DFT results

We ran DFT (LDA) on Hf$_{4}$CN (space group I4$_{1}$md, No. 109) and found that its N(E) within ~0.4 eV of E$_{F}$ is 0.506 states/eV per atom.
When IrCu$_{6}$ (space group P-1, No. 2) is calculated with r²SCAN+rVV10, the N(E) within ~0.4 eV of E$_{F}$ is 0.480 states/eV per atom.
We ran hybrid DFT (HSE06) on Ti$_{9}$ScAl$_{26}$ (space group I4/mmm, No. 139) and found that its N(E) within ~0.4 eV of E$_{F}$ is 0.389 states/eV per atom.
We ran SG4 on tin replacing zirconium (15-fold site) in Zr$_{3}$IrN (space group Cmcm, No. 63) (substitution level 1/18) and found that its N(E) within ~0.4 eV of E$_{F}$ is 0.618 states/eV per atom.
We ran r²SCAN+rVV10 on scandium replacing titanium in NiAs-type titanium monosulfide (substitution level 1/18) and found that its N(E) within ~0.4 eV of E$_{F}$ is 0.610 states/eV per atom.
When a neutral nitrogen vacancy defect in PdNi$_{3}$N (space group C2/m, No. 12) (calculated in a cell of 30 atoms) is calculated with DFT (PBEsol), the N(E) within ~0.4 eV of E$_{F}$ is 1.314 states/eV per atom.
We ran HISS on Zr15TaAu4C8As4 (space group P3m1) and found that its N(E) within ~0.4 eV of E$_{F}$ is 0.386 states/eV per atom.
We ran r²SCAN+SOC on a neutral tellurium vacancy defect (site 2 of 3) in Sc$_{5}$SbTe$_{5}$ (space group P-1, No. 2) (calculated in a cell of 33 atoms) and found that its N(E) within ~0.4 eV of E$_{F}$ is 0.475 states/eV per atom.
When N substituting for C (site 2 of 4) in Ta2TiC3 (space group Pmmm) (8.33% N) is calculated with DFT (PBEsol), the N(E) within ~0.4 eV of E$_{F}$ is 0.307 states/eV per atom.
When a neutral Ba vacancy in Ba2SrPt7B2 (space group C2/m) (36-atom cell) is calculated with DFT (PBEsol), the N(E) within ~0.4 eV of E$_{F}$ is 0.291 states/eV per atom.
We ran mBEEF on ZrFeRhGa (space group F-43m) and found that its N(E) within ~0.4 eV of E$_{F}$ is 0.170 states/eV per atom.
When P substituting for Se in Sc5CSe4 (space group I4/m) (1 in 12) is calculated with DFT (r2SCAN), the N(E) within ~0.4 eV of E$_{F}$ is 0.438 states/eV per atom.